DFT (PBEsol) run on TaNbMo2 (space group P2/m) finished: density of electronic states g(E) within roughly 0.2 eV on either side of the Fermi level = 0.642 states/eV per atom, Fermi velocity averaged over the Fermi surface = 6.198 10⁵ m/s, shear modulus (VRH average) = 79.87 GPa, aggregate Young's modulus Y (VRH) = 215.4 GPa, intraband plasma frequency ωp (isotropic average) = 7.796 eV, mean ρ0 × λ over crystal directions = 6.901 10⁻¹⁶ Ω m²
DFT (PBEsol) run on CuAl3 (space group I4/mmm) finished: density of electronic states g(E) within roughly 0.2 eV on either side of the Fermi level = 0.340 states/eV per atom, Fermi velocity averaged over the Fermi surface = 12.63 10⁵ m/s, intraband plasma frequency ωp (isotropic average) = 10.42 eV, ħω_p,ab = 10.61 eV, c-axis unscreened plasma energy = 10.03 eV, mean ρ0 × λ over crystal directions = 6.192 10⁻¹⁶ Ω m²
DFT (PBE) run on CrB-type VB finished: density of electronic states g(E) within roughly 0.2 eV on either side of the Fermi level = 0.294 states/eV per atom, Fermi velocity averaged over the Fermi surface = 3.986 10⁵ m/s
WC run on TaRuRhCu (space group P4mm) finished: density of electronic states g(E) within roughly 0.2 eV on either side of the Fermi level = 0.446 states/eV per atom, Fermi velocity averaged over the Fermi surface = 3.800 10⁵ m/s
DFT-LDA run on tetragonal In (space group I4/mmm), under 4 GPa finished: density of electronic states g(E) within roughly 0.2 eV on either side of the Fermi level = 0.416 states/eV per atom, Fermi velocity averaged over the Fermi surface = 16.24 10⁵ m/s
DFT (PBEsol) run on tetragonal WMoN (space group I4̄m2) finished: density of electronic states g(E) within roughly 0.2 eV on either side of the Fermi level = 0.644 states/eV per atom, intraband plasma frequency ωp (isotropic average) = 5.271 eV, ħω_p,ab = 5.582 eV, c-axis unscreened plasma energy = 4.587 eV, mean ρ0 × λ over crystal directions = 8.080 10⁻¹⁶ Ω m², product of resistivity and electron mean free path in the ab plane = 7.281 10⁻¹⁶ Ω m²
optB86b-vdW run on B2 CoAl (space group Pm-3m), +2% uniaxial strain along [001] finished: density of electronic states g(E) within roughly 0.2 eV on either side of the Fermi level = 0.434 states/eV per atom, intraband plasma frequency ωp (isotropic average) = 4.016 eV, ħω_p,ab = 3.882 eV, c-axis unscreened plasma energy = 4.271 eV, mean ρ0 × λ over crystal directions = 16.23 10⁻¹⁶ Ω m², product of resistivity and electron mean free path in the ab plane = 19.01 10⁻¹⁶ Ω m²
DFT-LDA run on tetragonal SnP finished: density of electronic states g(E) within roughly 0.2 eV on either side of the Fermi level = 0.235 states/eV per atom, Fermi velocity averaged over the Fermi surface = 14.08 10⁵ m/s
DFT-LDA run on C15 Laves phase BaRh₂, constrained to the SrRh₂ lattice finished: density of electronic states g(E) within roughly 0.2 eV on either side of the Fermi level = 1.231 states/eV per atom
DFT (PBEsol) run on tetragonal ZrWTi₂C₄ (space group I4̄m2) finished: density of electronic states g(E) within roughly 0.2 eV on either side of the Fermi level = 0.316 states/eV per atom, shear modulus (VRH average) = 205.5 GPa, aggregate Young's modulus Y (VRH) = 498.8 GPa, elastic stiffness c11 = 622.6 GPa, elastic stiffness c12 = 120.9 GPa, elastic stiffness c13 = 123.8 GPa
WC run on orthorhombic Mo₃Al (space group Immm) finished: density of electronic states g(E) within roughly 0.2 eV on either side of the Fermi level = 0.750 states/eV per atom, Fermi velocity averaged over the Fermi surface = 3.800 10⁵ m/s
DFT-LDA run on V₂AlC MAX phase (space group P6₃/mmc) finished: density of electronic states g(E) within roughly 0.2 eV on either side of the Fermi level = 0.541 states/eV per atom
DFT (PBEsol) run on rock salt LaS (space group Fm3̄m), (001) plane strained biaxially by -1% finished: density of electronic states g(E) within roughly 0.2 eV on either side of the Fermi level = 0.545 states/eV per atom, Fermi velocity averaged over the Fermi surface = 7.182 10⁵ m/s, intraband plasma frequency ωp (isotropic average) = 5.938 eV, ħω_p,ab = 5.978 eV, c-axis unscreened plasma energy = 5.857 eV, mean ρ0 × λ over crystal directions = 10.82 10⁻¹⁶ Ω m²
DFT (PBE) run on B1 LaSe, (001) plane strained biaxially by +0.5% finished: density of electronic states g(E) within roughly 0.2 eV on either side of the Fermi level = 0.621 states/eV per atom, Fermi velocity averaged over the Fermi surface = 6.680 10⁵ m/s, elastic strain energy = 0.793 meV/atom, average in-plane stress (tensile positive) = 0.893 GPa
optB88-vdW run on B2 RhGa (space group Pm3̄m) finished: density of electronic states g(E) within roughly 0.2 eV on either side of the Fermi level = 0.423 states/eV per atom, Fermi velocity averaged over the Fermi surface = 4.508 10⁵ m/s
PBEsol+SOC run on fluorite-type PtSn₂ finished: density of electronic states g(E) within roughly 0.2 eV on either side of the Fermi level = 0.344 states/eV per atom, Fermi velocity averaged over the Fermi surface = 8.300 10⁵ m/s
r2SCAN meta-GGA run on tetragonal LaSi₂ (space group I4/mmm) finished: density of electronic states g(E) within roughly 0.2 eV on either side of the Fermi level = 0.399 states/eV per atom, Fermi velocity averaged over the Fermi surface = 7.531 10⁵ m/s
DFT (PBE) run on tetragonal TiS (space group P4/nmm), constrained to the ZrS lattice finished: density of electronic states g(E) within roughly 0.2 eV on either side of the Fermi level = 1.015 states/eV per atom, Fermi velocity averaged over the Fermi surface = 3.611 10⁵ m/s
DFT (PBE) run on α-NiS (space group P6₃/mmc), under 15 GPa finished: density of electronic states g(E) within roughly 0.2 eV on either side of the Fermi level = 0.588 states/eV per atom, Fermi velocity averaged over the Fermi surface = 3.693 10⁵ m/s, intraband plasma frequency ωp (isotropic average) = 4.627 eV, ħω_p,ab = 4.003 eV, c-axis unscreened plasma energy = 5.673 eV, mean ρ0 × λ over crystal directions = 11.03 10⁻¹⁶ Ω m²
r2SCAN meta-GGA run on TaMo (space group Pm-3m) finished: density of electronic states g(E) within roughly 0.2 eV on either side of the Fermi level = 0.619 states/eV per atom, Fermi velocity averaged over the Fermi surface = 7.591 10⁵ m/s
DFT (PBEsol) run on tetragonal HfNb₂N₃ (space group I4/mmm), constrained to the HfZr₂N₃ lattice finished: density of electronic states g(E) within roughly 0.2 eV on either side of the Fermi level = 0.419 states/eV per atom, intraband plasma frequency ωp (isotropic average) = 7.262 eV, ħω_p,ab = 8.803 eV, mean ρ0 × λ over crystal directions = 7.752 10⁻¹⁶ Ω m², product of resistivity and electron mean free path in the ab plane = 5.401 10⁻¹⁶ Ω m²
DFT-LDA run on rock salt ScAs (space group Fm3̄m), under 15 GPa finished: density of electronic states g(E) within roughly 0.2 eV on either side of the Fermi level = 0.138 states/eV per atom, shear modulus (VRH average) = 75.38 GPa, aggregate Young's modulus Y (VRH) = 194.8 GPa, elastic stiffness c11 = 374.2 GPa, elastic stiffness c12 = 46.71 GPa, elastic stiffness c44 = 42.16 GPa
DFT (PBEsol) run on cubic NbWMo₂ (space group Fm3̄m) finished: density of electronic states g(E) within roughly 0.2 eV on either side of the Fermi level = 0.489 states/eV per atom, Fermi velocity averaged over the Fermi surface = 6.960 10⁵ m/s, shear modulus (VRH average) = 120.9 GPa, aggregate Young's modulus Y (VRH) = 315.6 GPa, elastic stiffness c11 = 481.4 GPa, elastic stiffness c12 = 163.2 GPa
DFT (PBEsol) run on hexagonal Ru₃Ir (space group P6̄m2) finished: density of electronic states g(E) within roughly 0.2 eV on either side of the Fermi level = 0.751 states/eV per atom, Fermi velocity averaged over the Fermi surface = 6.128 10⁵ m/s, intraband plasma frequency ωp (isotropic average) = 7.996 eV, ħω_p,ab = 8.347 eV, c-axis unscreened plasma energy = 7.243 eV, mean ρ0 × λ over crystal directions = 5.239 10⁻¹⁶ Ω m²